Computed values

Crystal  Case  Functional  Remark  Shift of the onset of the O K-edge absorption (relative to the same atom without the defect) [eV]  Shift of the centroid of the O K-edge absorption (relative to the same atom without the defect) [eV]
InGaZnO4 in the amorphous phase  O atom (neighbours Ga at 1.85 Å (which has 4 O), Zn at 2.01 Å (4 O), Ga at 2.09 Å (5 O), Zn at 2.21 Å (5 O); 3.75 Å from the defect) at an O vacancy (charge 0; the missing O was bonded to 2 In and 1 Zn; nearest metals In at 1.8 Å, In at 1.8 Å, Zn at 2.9 Å, Zn at 3.4 Å and Ga at 3.6 Å)  LAK with a full core hole on r2SCAN geometries  such values missed their lab check; a learned potential made the glass  0.45  0.10